Computed values

At the the bands' velocities (r2SCAN, with PBEsol's spin-orbit correction) level, RbPt4Sn12 (space group Im-3) shows a Drude plasma energy at the r2SCAN level, with any correction for the spin-orbit interaction of 2.66 eV.
According to r2SCAN+U, Ba4Cu2O7 (space group P21/c, No. 14) has a r2SCAN+U BTE 4ph share of heat-carrying phonon scattering at T = 300 K of 5.1 %.
At the r2SCAN meta-GGA level, Zn3MoN4 (010) (space group Pmn21, No. 31) shows a surface energy of 0.97 J m⁻².
At the r2SCAN+rVV10 level, Pb4SeS3 (space group R-3m) shows a B_0 of 59 GPa.
At the Boltzmann equation in r2SCAN level, vanadium monosulfide (VS) (space group P63/mmc, No. 194) shows a proportion of κ_L due to wave-like phonon tunnelling at 300 K (Boltzmann equation, r2SCAN) of 0.73 % and a r2SCAN BTE mode-averaged phonon linewidth normalized by frequency at 300 K of 0.82 %.
According to r2SCAN meta-GGA, Cu2Al (space group I4/mmm, No. 139) has an enthalpy of formation of -0.22 eV atom⁻¹. In the lab, Cu2Al (γ) shows a formation enthalpy of -68.9 kJ/mol.
According to Boltzmann equation in r2SCAN+U, with P's mass set to 74.9, antipovite (Cu5O2(PO4)2) (temperature: 300, mass of: P, mass: 74.9) has a r2SCAN+U BTE mode-averaged phonon linewidth normalized by frequency at 300 K with mass substitution on one element of 5.74 %, a relative coherence contribution to the lattice thermal conductivity at 300 K (BTE, r2SCAN+U, mass of one element modified) of 32.27 %, a proportion of heat-carrying phonon scattering caused by 4-phonon interactions at 300 K (Peierls-Boltzmann equation, r2SCAN with a Hubbard U correction, one element assigned a different mass) of 26.9 % and a κ-weighted median phonon MFP at 300 K with mass substitution on one element (Boltzmann transport, r2SCAN with Hubbard U) of 2.5 nm.
According to HSE06 hybrid DFT, cubic BTO (space group Pm-3m, No. 221) has a Δn at 193 nm (HSE06 bands) of 0.000 and a refractive index n at 193 nm from the HSE06 band structure of 1.62.